Calculated properties

tetragonal (P42/nmc) ZrO2 with Mg on 6.25% of the cation sites and Mo on 6.25% of the cation sites, stress-free, one quasi-random Zr28Mg2Mo2O64 cell by r²SCAN+rVV10 (remark: the tetragonal cell is distorted, and is tetragonal only on average) => effective coordination number around Mg 5.4, mean bond distance of Mg to its bonded neighbours 2.120 Å, effective coordination number around Zr 6.6, mean bond distance of Zr to its bonded neighbours 2.147 Å, effective coordination number around Mo 4.1, mean bond distance of Mo to its bonded neighbours 1.813 Å